Simulation summary

We ran PBEsol on rescaled r2SCAN geometries on one chlorine atom introduced into the amorphous Ti35Si22N43 structure (in one cell, at the most stable site, with nearby atoms Ti 2.47, Ti 2.51, N 2.54, Ti 2.57, Ti 2.65, N 2.78, Ti 3.04 Å away, without zero-point energy) (remark: not checked against measurements; the glass itself settled at a site, which makes this unsure; a most stable site has a host atom moved to another place, and a lower one may have been missed; a learned potential made the glass) and found that its solution energy per atom at the most stable site relative to Cl2 gas is -1.18 eV.

When (cyclopentadienyl)tris(dimethylamido)hafnium adsorbed on a full inhibitor layer of (dimethylamino)trimethylsilane (bound by SiMe3(NMe2) + H* → SiC3H9* + C2H7N; 2.8 per nm²), less one molecule per cell, on a-SiO2 with a surface OH coverage of 4.1 per nm² (simulation cell cross-section 1.45 nm²) is calculated with transition-state theory on optB88-vdW//r2SCAN+rVV10 (remark: not checked against measurements; one patch of a glass that a learned potential made; the slab has a lower form; with estimated vibrations), the Arrhenius Ea for molecular desorption at 250 °C is 0.91 eV, the log10 of the molecular desorption rate constant in s⁻¹ at 150 °C is 8.2, the log10 of the molecular desorption rate constant in s⁻¹ at 250 °C is 10.3 and the log10 of the molecular desorption rate constant in s⁻¹ at 350 °C is 11.7.

We ran scalar-relativistic ωB97M-V on an isolated neutral Ge–Zr atom pair (lowest-energy state found, with respect to the isolated atoms) (remark: not checked against measurements) and found that its two-body interaction energy at 2.2 Å separation is -1.629 eV.

We ran scalar-relativistic r2SCAN on an isolated neutral Rh–Au atom pair (in the lowest electronic state located) and found that its energy of the next electron configuration found above the lowest at 1.5 Å separation is 0.34 eV, its energy of the next electron configuration found above the lowest at 1.6 Å separation is 0.33 eV, its energy of the next electron configuration found above the lowest at 1.8 Å separation is 0.22 eV, its energy of the next electron configuration found above the lowest at 2 Å separation is 0.08 eV, its energy of the next electron configuration found above the lowest at 2.2 Å separation is 0.06 eV and its energy of the next electron configuration found above the lowest at 2.4 Å separation is 0.10 eV.

We ran optB88-vdW//rev-vdW-DF2 on the step CH3OH* + F* → CH3O* + HF* on Mo(110) with a preadsorbed F coverage of 10.7 nm⁻² (cell cross-section 1.12 nm^2) (remark: the same calculation in rev-vdW-DF2 missed its lab check on clean surfaces' barriers; the layer has a lower arrangement that the search missed) and found that its ETS(covered) − ETS(clean), both relative to the gas phase is -0.13 eV.

When the bond-breaking step that turns adsorbed CHCHCHC into adsorbed CCHCHC plus hydrogen adatom on Al/Ir-terminated IrAl(110) is calculated with harmonic transition-state theory on optB88-vdW//rev-vdW-DF2 (remark: the same calculation in rev-vdW-DF2 missed its lab check on barriers), the log10 of the forward rate constant in s⁻¹ at 200 °C is 9.2, the log10 of the forward rate constant in s⁻¹ at 300 °C is 9.9, the log10 of the forward rate constant in s⁻¹ at 400 °C is 10.3 and the base-10 logarithm of the per-site reverse rate constant in s⁻¹ at 300 °C and unit coverages is 6.7.

When the gas-phase reaction TiF3(OH) → TiF3 + OH is calculated with a collision-limit estimate on r2SCAN-D4//PBE0-D3(BJ) (remark: not checked against measurements), the log10 of an upper bound on the high-pressure rate constant in s⁻¹ at 200 °C is -33.9, the log10 of an upper bound on the high-pressure rate constant in s⁻¹ at 300 °C is -25.0 and the log10 of an upper bound on the high-pressure rate constant in s⁻¹ at 400 °C is -18.8.

We ran LAK on r2SCAN geometries on an O atom (bonded to 1 In and 2 Ga; 3.15 Å from the defect) at an O vacancy (charge 0; the missing O was bonded to 4 In; nearest metals In at 1.8 Å, In at 2.2 Å, In at 2.3 Å, In at 2.4 Å and Ga at 3.6 Å) in amorphous In-Ga oxide (In:Ga = 3:1) (remark: such values missed their lab check; a learned potential made the glass) and found that its NQCC C_Q for ¹⁷O is 5.49 MHz.

When charge-compensated Dy-doped tetragonal ZrO2 (P42/nmc) with Dy on 18.8% of cation sites and vacancies on 4.69% of O sites (fully relaxed Zr26Dy6O61 supercell, one special quasi-random structure) is calculated with r2SCAN+rVV10 (remark: not checked against measurements; nearer to cubic than to tetragonal), the shortest pseudocubic lattice parameter is 5.144 angstrom, the middle pseudocubic lattice parameter is 5.149 angstrom and the length of the longest pseudocubic cell edge is 5.151 angstrom.

We ran r2SCAN meta-GGA on C on Si's site next to F on C's site in 4H-SiC (space group P63mc) (4H polytype, charge +3, Cs symmetry, local vibrational mode: the highest of 2) and found that its change in harmonic wavenumber when the defect's carbon-12 atom is replaced by carbon-13 is -20.7 cm⁻¹.

We ran transition-state theory with Eckart tunneling on PW6B95-D3(BJ)//ωB97X-D3(BJ) on the gas-phase ligand-exchange reaction MoCl4 + SiH2I2 → MoCl3I + SiH2ClI (remark: not checked against measurements) and found that its log₁₀[k∞(100 °C)/(cm³ molec⁻¹ s⁻¹)] is -22.6, its log₁₀[k∞(200 °C)/(cm³ molec⁻¹ s⁻¹)] is -21.0, its log₁₀[k∞(300 °C)/(cm³ molec⁻¹ s⁻¹)] is -19.9 and its log₁₀[k∞(400 °C)/(cm³ molec⁻¹ s⁻¹)] is -19.1.

When the cleavage of the Ge–H bond in the germanium cluster model GeH(GeH3)2–H by HF in aqueous solution (adduct-free direct pathway, 1 M etchant, 3 added explicit waters) is calculated with B3LYP-D4/C-PCM (remark: this method missed its lab check; ωB97M-V's barriers for Ge and SiGe are far above those from measured etch rates), the Gibbs energy change at 25 °C on going from the structure at the foot of the ωB97M-V barrier to the one at its top is 144.4 kJ/mol.

We ran r2SCAN meta-GGA on an O atom (bonded to 1 In, 1 Ga and 1 Zn; 2.95 Å from the defect) at interstitial H (charge +1; as a hydroxyl; nearest metals Ga at 2.7 Å, In at 2.8 Å, In at 2.8 Å, In at 2.8 Å and Zn at 2.9 Å) in amorphous In-Ga-Zn oxide (In:Ga:Zn = 3:1:2) (remark: such values missed their lab check; a learned potential made the glass; includes a lasting rearrangement of the glass) and found that its NQCC C_Q for ¹⁷O is 5.11 MHz and its asymmetry parameter η of the electric field gradient tensor is 0.51.

When gaseous WCl5(OH) (name: pentachloro(hydroxo)tungsten) is calculated with ωB97X-D3(BJ), the shortest W–Cl bond length (central atom to ligand) is 2.267 angstrom, the maximum centre-to-ligand W–Cl distance is 2.327 angstrom, the W–O distance is 1.842 angstrom, the smallest angle between two W–Cl bonds at the same W atom is 86 degrees, the max. bond angle Cl-W-Cl is 177 degrees and the smallest Cl–W–O bond angle is 83 degrees.

We ran scalar-relativistic r2SCAN on an isolated neutral Tc–Bi atom pair (in the lowest electronic state located) and found that its energy of the next electron configuration found above the lowest at 2 Å separation is 0.13 eV, its energy of the next electron configuration found above the lowest at 2.2 Å separation is 0.11 eV and its energy of the next electron configuration found above the lowest at 2.4 Å separation is 0.22 eV.

When an O atom (bonded to 2 In and 2 Ga; 2.77 Å from the defect) at interstitial H (charge -1; as H on metal; nearest metals Ga at 1.6 Å, Ga at 2.2 Å, Ga at 3.2 Å, Ga at 3.3 Å and In at 3.4 Å) in amorphous In-Ga-Zn oxide (In:Ga:Zn = 1:4:1) is calculated with r2SCAN meta-GGA (remark: not checked against measurements; a learned potential made the glass; usually not the lowest form at this charge; includes a lasting rearrangement of the glass; without the cell's charged background, about 0.2 eV higher per unit of positive charge; with the core hole its sign may differ), the O 1s binding energy shift without final-state effects, relative to the O average in the defect-free film is -0.11 eV and the initial-state O 1s core-level shift (CLS) from the same atom's binding energy in the pristine structure is -0.03 eV.

We ran rev-vdW-DF2//r2SCAN+rVV10 on tetrakis(dimethylamido)hafnium adsorbed on a full inhibitor layer of benzenethiol (bound by PhSH → C6H5* + S* + ½ H2; 1.9 per nm²), less one molecule per cell, on pristine Ru(0001) (simulation cell cross-section 1.57 nm²) (remark: not checked against measurements) and found that its molecular adsorption energy (negative if bound) is -1.33 eV.

We ran r2SCAN meta-GGA on an In atom (bonded to 5 O; 3.37 Å from the defect) at interstitial H (charge +1; as a hydroxyl; nearest metals Zn at 2.4 Å, In at 2.5 Å, In at 2.8 Å, In at 3.0 Å and In at 3.1 Å) in amorphous phase of In-Ga-Zn-O with 5:1:3 cation stoichiometry (remark: not checked against measurements; a learned potential made the glass; without the cell's charged background, about 0.2 eV higher per unit of positive charge; with the core hole its sign may differ) and found that its In 1s binding energy shift without final-state effects, relative to the In average in the defect-free film is -0.02 eV and its initial-state In 1s core-level shift (CLS) from the same atom's binding energy in the pristine structure is 0.10 eV.

We ran RPBE//rev-vdW-DF2 on CH3CH(CH3)NCHCHNC(CH2)CH3* on the Ni-terminated δ-Ni2Si(100) surface (axes b < a < c) (remark: the same calculation in rev-vdW-DF2 missed its lab check) and found that its adsorption energy, with more negative values meaning stronger binding is -0.61 eV and its formation energy relative to CH4(g), NH3(g) and H2(g) is 10.24 eV.

We ran r2SCAN+rVV10 on anatase TiO2 with 4 Al for Ti and 2 O vacancies in 12 formula units (one quasi-random cell, stress-free, space group P1) (remark: not checked against measurements) and found that its O contribution to the valence band maximum is 0.94, its Ti contribution to the valence band maximum is 0.06, its relative contribution of Ti orbitals to the CB edge is 0.91 and its relative contribution of O orbitals to the CB edge is 0.09.

We ran PW6B95-D3(BJ)//ωB97X-D3(BJ) on the gas-phase ligand-exchange reaction Ga(CH3)3 + SiH(CH3)3 → GaH(CH3)2 + Si(CH3)4 (remark: not checked against measurements) and found that its activation enthalpy at 298 K relative to the separated reactants on the singlet surface is 111.4 kJ/mol.

When gaseous MoCl4(OH)⁻ (triplet, anion of: tetrachloro(hydroxo)molybdenum) is calculated with ωB97X-D3(BJ), the Hirshfeld partial charge on molybdenum is 0.56 e, the least positive Hirshfeld partial charge among the chlorine atoms is -0.41 e, the maximum Hirshfeld atomic charge q_max(Cl) is -0.28 e, the Hirshfeld charge on the hydroxyl group is -0.20 e, the Hirshfeld spin population on the Mo atom is 1.65 and the minimum Hirshfeld spin population on any Cl atom is 0.06.

We ran r2SCAN + T-matrix and Boltzmann transport on a vacancy on the O sublattice of monoclinic hafnium(IV) oxide (space group P21/c, #14) (+2 charge state at the 4-fold coordinated O site, 1 × 10²⁰ defects per cm³, phonon scattering by free carriers omitted, cell with a < b < c) (remark: this method missed its lab check on dopants that give free carriers; the defect's scattering is probably a little low; the host's anharmonic force constants fit less well than usual; a lower structure may have been missed; this charge state may not be the stable one) and found that its κph (∥ a, 300 K) is 10.7 W/m·K, its phonon thermal conductivity in the b direction at 300 K is 11.4 W/m·K and its lattice contribution to the thermal conductivity normal to both the a and b axes at 300 K is 9.11 W/m·K.

We ran PBEsol ΔSCF on r2SCAN+rVV10 geometries on an F atom (bonded to Si of the surface; one of 3 alike) of reacted ClF3 (split into Cl (on Si) and 3 × F (on Si)) on bare CoSi2(111), ending in a Si-Co-Si trilayer (coverage 0.91 per nm²) (remark: its lab check passed, but had no case like this; other products may be lower) and found that its F 1s binding energy (referenced to the Fermi level, calibrated to one measured line) is 685.07 eV.

When an O vacancy close to the interface between SiO2 and 4H-SiC(11-20) (3.0 Å deep in the a-SiO2 layer measured from interface 2, bonded to 2 Si) is calculated with HISS (remark: one site in one model; one charge is only metastable; the same calculation in HSE06 missed its lab check), the E(+1/0) − EV in terms of the 4H-SiC valence band edge is -0.21 eV.

When tetrakis(ethylmethylamido)hafnium adsorbed on NH2/NH3-terminated AlN(0001), with NH2 on 3/4 and NH3 on 1/4 of the topmost Al atoms (simulation cell cross-section 1.00 nm²) is calculated with r2SCAN+rVV10 (remark: not checked against measurements; crowded by its periodic images; the polar slab has an unscreened field), the molecular adsorption energy (negative if bound) is -0.99 eV.

When an O atom (bonded to 4 In; to 3 In without the defect; 2.40 Å from the defect) at an O vacancy holding one H (charge +1; as H on metal; the missing O was bonded to 2 In and 1 Zn; nearest metals In at 1.9 Å, In at 2.0 Å, In at 3.2 Å, Zn at 3.4 Å and In at 3.4 Å) in low-density a-InGaZnO4 model with ρ = 5.53 g·cm⁻³ is calculated with LAK on r2SCAN geometries (remark: such values missed their lab check; a learned potential made the glass; includes a lasting rearrangement of the glass), the NQCC C_Q for ¹⁷O is -2.33 MHz.

We ran PBEsol on HSE06 geometries on the model's 8 O atoms bonded to two In, one Ga and one Zn in the amorphous In3GaZn2O8 in a stack of amorphous HfO2 on an amorphous In3GaZn2O8 substrate (remark: atoms' shifts narrowly missed their lab check; one small model of the interface) and found that its average O 1s binding-energy shift in the initial-state approximation, referenced to the mean of the oxygen atoms inside the amorphous In3GaZn2O8 is 0.07 eV, its lower end of the range of initial-state O 1s binding energy shifts from the average line inside the amorphous In3GaZn2O8 is -0.46 eV and its upper end of the range of initial-state O 1s binding-energy shifts from the average line inside the a-In3GaZn2O8 is 0.66 eV.

When an isolated neutral B–Rh atom pair (lowest-energy state found, with respect to the isolated atoms) is calculated with scalar-relativistic LDA (remark: not checked against measurements), the two-body interaction energy at 0.125 Å separation is 10297.7 eV, the two-body interaction energy at 0.15 Å separation is 7455.0 eV, the two-body interaction energy at 0.2 Å separation is 4392.6 eV, the two-body interaction energy at 0.25 Å separation is 2813.5 eV, the two-body interaction energy at 0.3 Å separation is 1855.2 eV and the two-body interaction energy at 0.35 Å separation is 1258.8 eV.

When the aqueous cleavage of the Si-Si bond of Si(AsH2)(SiH3)(OH)-SiH3 (a cluster model of silicon with arsenic) by HF2⁻ (3 further explicit waters, etchant at 1 mol/L, associative path) is calculated with ωB97M-V/SMD//B3LYP-D4 (remark: this method missed its lab check; the change with temperature is unreliable), the effective activation Gibbs energy at 80 °C (maximum rise above the lowest preceding minimum, reactants included) is 82.6 kJ/mol and the log₁₀(k_TST/s⁻¹) per bond (80 °C, [etchant] = 1 M) is 0.7.

When an isolated neutral Li–W atom pair (lowest-energy state found, with respect to the isolated atoms) is calculated with scalar-relativistic LDA (remark: not checked against measurements), the two-body interaction energy at 0.4 Å separation is 693.6 eV, the two-body interaction energy at 0.45 Å separation is 496.9 eV, the two-body interaction energy at 0.5 Å separation is 362.5 eV and the two-body interaction energy at 0.6 Å separation is 203.1 eV.

When Sc(cyclo[C(CH2)CHCHCHCH]) adsorbed on Sc/Si-terminated ScSi(010) (axes c < a < b) is calculated with rev-vdW-DF2 (remark: the program warned about an electronic state), the net Bader charge of the adsorbate is -0.12 e, the work-function difference between the surface with and without the adsorbate, one adsorbate per 1.16 nm² is 0.30 eV and the largest harmonic frequency of the adsorbed species is 3135 cm⁻¹.